Formula  Space group  Case  Theory  ¹⁴N isotropic hyperfine coupling constant [MHz]  Axial part b of the ¹⁴N hyperfine interaction (A∥ = a_iso + 2b) [MHz]  e²Qq/h (¹⁴N) [MHz]  Voronoi spin population of the atom [electrons]
wurtzite AlN  P63mc  Co on Al's site, charge +1, spin 5/2, about C3v symmetry, nucleus: N with 4 Al at 1.88 to 1.91 Å, 3.08 Å from the atom with the most spin  DD-PBE0 on HSE06 geometries  -0.36  0.14  -0.01  0.003